amorphous Si₃N₄, surface groups: 4.3 NH₂/nm² + 4.3 NH/nm², reaction N-H* + RuCp2 → N-Ru(C5H5)* + CpH (RuCp2 = bis(cyclopentadienyl)ruthenium) at a full inhibitor layer of acetylacetone (enol) (bound by Hacac + NH2* → C5H7O2* + NH3; 3.4 per nm²), less one molecule per cell,, 1.16 nm² periodic slab model; r2SCAN+rVV10 (remark: one patch of a glass that a learned potential made; the slab has a lower form); net Bader charge of the reacting N atom at the TS: -1.54 e; net Bader charge of the reacting H atom at the TS: 0.07 e; net Bader charge of the reacting Ru atom at the TS: 0.78 e; net Bader charge of the reacting C atom at the TS: -0.14 e